MACE-MPA-0 (machine-learned potential) run on MoSi3C4 (space group P3m1) finished: C44 = 95.86 GPa, isotropic Poisson ratio (VRH) = 0.245, speed of sound (longitudinal, polycrystalline) = 8.959 km/s, aggregate shear-wave velocity VS = 5.207 km/s, Debye temperature ΘD from the average sound velocity = 773.1 K
HISS run on YCaB2O6 (space group R-3, No. 148) finished: C44 = 44.91 GPa, isotropic Poisson ratio (VRH) = 0.321, speed of sound (longitudinal, polycrystalline) = 6.885 km/s, aggregate shear-wave velocity VS = 3.537 km/s, Debye temperature ΘD from the average sound velocity = 511.7 K